Ga3AlAs2Sb2 in P1, triclinic, germanium substitutional on gallium (site 2 of 3), 1 in 12
functional: DFT (PBEsol)
energy of substitution: 0.91 eV

GeSi7 in R-3m, rhombohedral, antimony substitutional on germanium, under +0.8% of biaxial strain in the (0001) plane ({111} on the underlying cubic axes), 1 in 4
functional: SCAN+rVV10
electronic DOS in a window of about ±0.4 eV centered on the Fermi energy: 0.429 states/eV per atom